Compound  Case  Functional  Remark  Bader charge on Ru in the ground state [e]  Bader charge of Ru with the core hole (hole charge included) [e]
pristine ruthenium (0001) substrate  surface Ru atom (bonded to 9 Ru, and to C and Zr of the adsorbate; 0.2 Å above the adsorbate-free surface's top heavy atom) beside intact adsorbed ZrCp(NMe2)3, adsorbate coverage of 0.99 per nm²  r2SCAN on r2SCAN+rVV10 geometries  partly dissociated, with a bond stretched by over 18%  -0.10  -0.35